Calculated properties

RhNiHf2 (space group P21/m) by r2SCAN meta-GGA → orbital-resolved DOS at EF for Hf 5d (eV⁻¹ per Hf atom) 0.73, orbital-resolved DOS at EF for Ni 3d (eV⁻¹ per Ni atom) 0.29, orbital-resolved DOS at EF for Rh 4d (eV⁻¹ per Rh atom) 0.20
PdNiBa6 (space group P-31c) by r2SCAN meta-GGA → orbital-resolved DOS at EF for Ba 5d (eV⁻¹ per Ba atom) 0.59, orbital-resolved DOS at EF for Ni 3d (eV⁻¹ per Ni atom) 0.12, orbital-resolved DOS at EF for Pd 4d (eV⁻¹ per Pd atom) 0.045
IrNi4Ti (space group C2/m) by r2SCAN meta-GGA → orbital-resolved DOS at EF for Ti 3d (eV⁻¹ per Ti atom) 0.45, orbital-resolved DOS at EF for Ni 3d (eV⁻¹ per Ni atom) 0.73, orbital-resolved DOS at EF for Ir 5d (eV⁻¹ per Ir atom) 1.10
GaIn2Ba5 (space group Pbam) by r2SCAN meta-GGA → orbital-resolved DOS at EF for Ba 5d (eV⁻¹ per Ba atom) 0.55, orbital-resolved DOS at EF for In 5s (eV⁻¹ per In atom) 0.030, orbital-resolved DOS at EF for In 5p (eV⁻¹ per In atom) 0.88, orbital-resolved DOS at EF for Ga 4s (eV⁻¹ per Ga atom) 0.013, orbital-resolved DOS at EF for Ga 4p (eV⁻¹ per Ga atom) 0.85
CaTi2Ir2 (space group I4/mmm) by r2SCAN meta-GGA → orbital-resolved DOS at EF for Ca 3d (eV⁻¹ per Ca atom) 0.37, orbital-resolved DOS at EF for Ti 3d (eV⁻¹ per Ti atom) 1.23, orbital-resolved DOS at EF for Ir 5d (eV⁻¹ per Ir atom) 0.19
PtRbSi (space group Cmce) by r2SCAN meta-GGA → orbital-resolved DOS at EF for Pt 5d (eV⁻¹ per Pt atom) 0.13, orbital-resolved DOS at EF for Si 3p (eV⁻¹ per Si atom) 0.39
Pt6MnNb (space group P4/mmm) by r2SCAN meta-GGA → orbital-resolved DOS at EF for Nb 4d (eV⁻¹ per Nb atom) 0.35, orbital-resolved DOS at EF for Mn 3d (eV⁻¹ per Mn atom) 0.12, orbital-resolved DOS at EF for Pt 5d (eV⁻¹ per Pt atom) 0.51
Zn2AuBa (space group R3m) by r2SCAN meta-GGA → orbital-resolved DOS at EF for Ba 5d (eV⁻¹ per Ba atom) 0.81, orbital-resolved DOS at EF for Au 5d (eV⁻¹ per Au atom) 0.063, orbital-resolved DOS at EF for Zn 3d (eV⁻¹ per Zn atom) 0.006
SnNiSe (space group Pca21) by r2SCAN meta-GGA → orbital-resolved DOS at EF for Ni 3d (eV⁻¹ per Ni atom) 0.16, orbital-resolved DOS at EF for Sn 5s (eV⁻¹ per Sn atom) 0.021, orbital-resolved DOS at EF for Sn 5p (eV⁻¹ per Sn atom) 0.058, orbital-resolved DOS at EF for Se 4p (eV⁻¹ per Se atom) 0.11
Ca4Rh3H12 (space group Im-3m) by r2SCAN meta-GGA → orbital-resolved DOS at EF for Ca 3d (eV⁻¹ per Ca atom) 0.17, orbital-resolved DOS at EF for Rh 4d (eV⁻¹ per Rh atom) 0.37, orbital-resolved DOS at EF for H 1s (eV⁻¹ per H atom) 0.038
Al7Au2Ba3 (space group R-3m) by r2SCAN meta-GGA → orbital-resolved DOS at EF for Ba 5d (eV⁻¹ per Ba atom) 0.52, orbital-resolved DOS at EF for Au 5d (eV⁻¹ per Au atom) 0.094, orbital-resolved DOS at EF for Al 3p (eV⁻¹ per Al atom) 0.42
YAg6Ga2 (space group P4/mmm) by r2SCAN meta-GGA → orbital-resolved DOS at EF for Y 4d (eV⁻¹ per Y atom) 0.95, orbital-resolved DOS at EF for Ag 4d (eV⁻¹ per Ag atom) 0.056, orbital-resolved DOS at EF for Ga 4s (eV⁻¹ per Ga atom) 0.061, orbital-resolved DOS at EF for Ga 4p (eV⁻¹ per Ga atom) 0.54
Au3PtBa2 (space group Pmm2) by r2SCAN meta-GGA → orbital-resolved DOS at EF for Ba 5d (eV⁻¹ per Ba atom) 0.33, orbital-resolved DOS at EF for Pt 5d (eV⁻¹ per Pt atom) 0.29, orbital-resolved DOS at EF for Au 5d (eV⁻¹ per Au atom) 0.074
PdRhFe2 (space group P4/mmm) by r2SCAN meta-GGA → orbital-resolved DOS at EF for Fe 3d (eV⁻¹ per Fe atom) 0.68, orbital-resolved DOS at EF for Rh 4d (eV⁻¹ per Rh atom) 0.23, orbital-resolved DOS at EF for Pd 4d (eV⁻¹ per Pd atom) 0.13
Rh3NiY4 (space group Pmmm) by r2SCAN meta-GGA → orbital-resolved DOS at EF for Y 4d (eV⁻¹ per Y atom) 0.38, orbital-resolved DOS at EF for Ni 3d (eV⁻¹ per Ni atom) 0.67, orbital-resolved DOS at EF for Rh 4d (eV⁻¹ per Rh atom) 0.43
Zn9Ni4Ti11 (space group Cmmm) by r2SCAN meta-GGA → orbital-resolved DOS at EF for Ti 3d (eV⁻¹ per Ti atom) 0.91, orbital-resolved DOS at EF for Ni 3d (eV⁻¹ per Ni atom) 0.35, orbital-resolved DOS at EF for Zn 3d (eV⁻¹ per Zn atom) 0.016
LaNiCuZn (space group R3m) by r2SCAN meta-GGA → orbital-resolved DOS at EF for La 5d (eV⁻¹ per La atom) 1.23, orbital-resolved DOS at EF for La 4f (eV⁻¹ per La atom) 0.12, orbital-resolved DOS at EF for Ni 3d (eV⁻¹ per Ni atom) 0.55, orbital-resolved DOS at EF for Cu 3d (eV⁻¹ per Cu atom) 0.12, orbital-resolved DOS at EF for Zn 3d (eV⁻¹ per Zn atom) 0.015
CuLa2S4 (space group P21/m) by r2SCAN meta-GGA → orbital-resolved DOS at EF for La 5d (eV⁻¹ per La atom) 0.011, orbital-resolved DOS at EF for La 4f (eV⁻¹ per La atom) 0.013, orbital-resolved DOS at EF for Cu 3d (eV⁻¹ per Cu atom) 0.10, orbital-resolved DOS at EF for S 3p (eV⁻¹ per S atom) 0.11
SnZrPo (space group P4/nmm) by r²SCAN+rVV10 → orbital-resolved DOS at EF for Zr 4d (eV⁻¹ per Zr atom) 0.40, orbital-resolved DOS at EF for Sn 5s (eV⁻¹ per Sn atom) 0.011, orbital-resolved DOS at EF for Sn 5p (eV⁻¹ per Sn atom) 0.068, orbital-resolved DOS at EF for Po 6p (eV⁻¹ per Po atom) 0.040
MnNiP (space group Pnma) by r2SCAN meta-GGA → orbital-resolved DOS at EF for Mn 3d (eV⁻¹ per Mn atom) 0.46, orbital-resolved DOS at EF for Ni 3d (eV⁻¹ per Ni atom) 0.44, orbital-resolved DOS at EF for P 3p (eV⁻¹ per P atom) 0.27
InNi2CoC (space group P4/mmm) by r2SCAN meta-GGA → orbital-resolved DOS at EF for Co 3d (eV⁻¹ per Co atom) 0.78, orbital-resolved DOS at EF for Ni 3d (eV⁻¹ per Ni atom) 0.41, orbital-resolved DOS at EF for In 5s (eV⁻¹ per In atom) 0.045, orbital-resolved DOS at EF for In 5p (eV⁻¹ per In atom) 0.14, orbital-resolved DOS at EF for C 2p (eV⁻¹ per C atom) 0.29
Pt3RhNb4 (space group C2/m) by r2SCAN meta-GGA → orbital-resolved DOS at EF for Nb 4d (eV⁻¹ per Nb atom) 0.80, orbital-resolved DOS at EF for Rh 4d (eV⁻¹ per Rh atom) 0.32, orbital-resolved DOS at EF for Pt 5d (eV⁻¹ per Pt atom) 0.21
In2Ag4Sr3 (space group C2/m) by r2SCAN meta-GGA → orbital-resolved DOS at EF for Sr 4d (eV⁻¹ per Sr atom) 0.61, orbital-resolved DOS at EF for Ag 4d (eV⁻¹ per Ag atom) 0.044, orbital-resolved DOS at EF for In 5s (eV⁻¹ per In atom) 0.045, orbital-resolved DOS at EF for In 5p (eV⁻¹ per In atom) 1.14
Pt2BaSi2 (space group C2/c) by r2SCAN meta-GGA → orbital-resolved DOS at EF for Ba 5d (eV⁻¹ per Ba atom) 0.38, orbital-resolved DOS at EF for Pt 5d (eV⁻¹ per Pt atom) 0.17, orbital-resolved DOS at EF for Si 3p (eV⁻¹ per Si atom) 0.28
Ga2ZnAg5 (space group Immm) by r2SCAN meta-GGA → orbital-resolved DOS at EF for Ag 4d (eV⁻¹ per Ag atom) 0.051, orbital-resolved DOS at EF for Zn 3d (eV⁻¹ per Zn atom) 0.005, orbital-resolved DOS at EF for Ga 4s (eV⁻¹ per Ga atom) 0.10, orbital-resolved DOS at EF for Ga 4p (eV⁻¹ per Ga atom) 0.48
AlNi4Mg3La16 (space group R3m) by r2SCAN meta-GGA → orbital-resolved DOS at EF for La 5d (eV⁻¹ per La atom) 1.13, orbital-resolved DOS at EF for La 4f (eV⁻¹ per La atom) 0.11, orbital-resolved DOS at EF for Ni 3d (eV⁻¹ per Ni atom) 0.38, orbital-resolved DOS at EF for Al 3p (eV⁻¹ per Al atom) 0.53
Mn6Mg4CsO15 (space group Im-3m) by r²SCAN+U → orbital-resolved DOS at EF for Mn 3d (eV⁻¹ per Mn atom) 0.094, orbital-resolved DOS at EF for O 2p (eV⁻¹ per O atom) 0.036
Ca2Zn2In (space group Immm) by r2SCAN meta-GGA → orbital-resolved DOS at EF for Ca 3d (eV⁻¹ per Ca atom) 0.47, orbital-resolved DOS at EF for Zn 3d (eV⁻¹ per Zn atom) 0.007, orbital-resolved DOS at EF for In 5s (eV⁻¹ per In atom) 0.023, orbital-resolved DOS at EF for In 5p (eV⁻¹ per In atom) 0.42
ZrTiN (space group Pmmn) by r2SCAN meta-GGA → orbital-resolved DOS at EF for Zr 4d (eV⁻¹ per Zr atom) 0.96, orbital-resolved DOS at EF for Ti 3d (eV⁻¹ per Ti atom) 0.68, orbital-resolved DOS at EF for N 2p (eV⁻¹ per N atom) 0.076
AgPdScY (space group P4mm) by r2SCAN meta-GGA → orbital-resolved DOS at EF for Y 4d (eV⁻¹ per Y atom) 0.94, orbital-resolved DOS at EF for Sc 3d (eV⁻¹ per Sc atom) 0.94, orbital-resolved DOS at EF for Pd 4d (eV⁻¹ per Pd atom) 0.21, orbital-resolved DOS at EF for Ag 4d (eV⁻¹ per Ag atom) 0.077
Fr5PdO2Se (space group P4/mmm) by r²SCAN+rVV10 → orbital-resolved DOS at EF for Pd 4d (eV⁻¹ per Pd atom) 1.66, orbital-resolved DOS at EF for O 2p (eV⁻¹ per O atom) 0.83, orbital-resolved DOS at EF for Se 4p (eV⁻¹ per Se atom) 0.002
AlGaY2Ge (space group Pmmn) by r2SCAN meta-GGA → orbital-resolved DOS at EF for Y 4d (eV⁻¹ per Y atom) 0.50, orbital-resolved DOS at EF for Ga 4s (eV⁻¹ per Ga atom) 0.025, orbital-resolved DOS at EF for Ga 4p (eV⁻¹ per Ga atom) 0.23, orbital-resolved DOS at EF for Al 3p (eV⁻¹ per Al atom) 0.16, orbital-resolved DOS at EF for Ge 4s (eV⁻¹ per Ge atom) 0.008, orbital-resolved DOS at EF for Ge 4p (eV⁻¹ per Ge atom) 0.21